Computed values

At the hybrid DFT (HSE06) level, La₂PtCu (Amm2) (-3.6% (100) biaxial strain) shows a calculated band-gap energy of 0.0 eV.
At the hybrid DFT (HSE06) level, CaAg₂ (Imma) shows a calculated band-gap energy of 0.0 eV.
According to SCAN, LaCuO₂ (P6₃/mmc) (+1% (0001) biaxial strain) has a calculated band-gap energy of 2.7 eV.
At the DFT-PBEsol level, Na₂MgSiS₄ (I4̄2m) shows a calculated band-gap energy of 3.1 eV.
According to hybrid DFT (HSE06), ScCu₄Cd (F4̄3m) has a calculated band-gap energy of 0.0 eV.
At the hybrid DFT (HSE06) level, Ti₄CuGaN₂ (P6̄m2) shows a calculated band-gap energy of 0.0 eV.
According to DFT (r2SCAN), RbKAs₂F₈ (C2) has a calculated band-gap energy of 5.2 eV.
According to PBE0, In₂Al₂AsSb₃ (P4̄m2) has a calculated band-gap energy of 1.5 eV.